NSc3V5 (P4/mmm, tetragonal) by r2SCAN, from the Fermi surface -> average plasma frequency ωp 2.13 eV
BBe2LiO4 (Pmn21, orthorhombic) by HSE -> calculated Eg 9.73 eV
Zr2CH2 (P-3m1, trigonal) by GGA-PBEsol -> bulk resistivity at room temperature 7.3 micro-ohm cm
KTlSn2O6 (Fm-3m) by G0W0@r2SCAN -> G0W0 band narrowing at the Fermi level (r2SCAN starting point) 9 %, occupied bandwidth from G₀W₀ on top of r²SCAN 9.60 eV, Z(EF) from r2SCAN-based G0W0 0.49